{"compound": "rhombohedral NiFe2TiO6 (nickel iron titanium oxide)", "space_group": "R3, no. 146", "system": "transition: Curie", "method": "r²SCAN+U fit to orders, Monte Carlo", "Curie temperature from energy mapping [K]": 192}